| Crystal | Symmetry | Case | Theory | Remark | Result |
|---|---|---|---|---|---|
| trimolybdenum silicide | Pm-3n | H at a vacancy trap on the Mo sublattice, 3 Mo and 1 Si around the hydrogen atom | DFT-r2SCAN | not checked against measurements | binding energy Eb between the vacancy and the H interstitial (zero-point vibrations omitted, positive if binding is favourable) 1.04 eV; binding energy Eb between the vacancy and the H interstitial (zero-point vibrations included, positive if binding is favourable) 1.10 eV |
| germanium | Fd-3m | stretched equally in all directions within (111), thickness unconstrained | DFT-PBEsol | - | mean in-plane true stress σ∥ (biaxial ε = 24%) 11.7 GPa |